Simulation summary

* Sr2YGeS5 (Cmc21): DFT-r2SCAN mean Bader basin volume (Sr) 19.2 Å³, mean Bader basin volume (Y) 14.8 Å³, mean Bader basin volume (Ge) 14.8 Å³, mean Bader basin volume (S) 30.6 Å³
* Ti3WAl (C2/m): DFT-r2SCAN field gradient Vzz (W) 9.21 ×10²¹ V/m², field gradient's asymmetry (W) 0.92, field gradient Vzz (Al) 1.41 ×10²¹ V/m², field gradient's asymmetry (Al) 0.00, quadrupole coupling size (Al) 4.99 MHz, highest NQR line (Al) 1.50 MHz
* Ba2GeSi3O10 (P2_1, monoclinic): DFT-r2SCAN gap slope with pressure 53.6 meV/GPa, calculated gap slope with log volume -2.88 eV, calculated least direct gap slope with log volume -2.50 eV, hydrostatic bulk modulus 53.7 GPa
* Chevrel phase InMo6S8: DFT-r2SCAN permittivity at 633 nm (ε1) 7.2, permittivity at 633 nm (ε2) 14
* barium silver bismuth oxide (Ba3AgBi2O9) (P-3m1, trigonal): DFT-r2SCAN permittivity at 633 nm (ε1) 2.3, permittivity at 633 nm (ε2) 4.7
* Ba3PoSe2 (P-3m1, trigonal): r²SCAN+rVV10 field gradient Vzz (Po) 9.05 ×10²¹ V/m², field gradient's asymmetry (Po) 0.00, field gradient Vzz (Se) -1.04 ×10²¹ V/m², field gradient's asymmetry (Se) 0.00
* Zr6SnO2F22 (P6_3mc, hexagonal): DFT-r2SCAN bulk modulus 118 GPa
* Mn2FeAl (P4mm): DFT-r2SCAN resistivity times mean free path along worst axis 19.1 ×10⁻¹⁶ Ω m², spin polarisation of current 44 %
* SrYRh2In4 (Amm2): DFT-r2SCAN resistivity times mean free path along worst axis 20.3 ×10⁻¹⁶ Ω m²
* VPd6Sn (P4/mmm): DFT-r2SCAN mean Bader basin volume (V) 10.2 Å³, mean Bader basin volume (Pd) 16.1 Å³, mean Bader basin volume (Sn) 15.4 Å³
* iron palladium platinum phosphide (FePdPt4P) (P4/mmm, tetragonal): DFT-r2SCAN volume 14.9 Å³ per atom
* calcium gallium silicide (Ca3Ga2Si2) (Immm, orthorhombic): DFT-r2SCAN interband ε2 (3 eV) 14, interband ε2 (5 eV) 7.5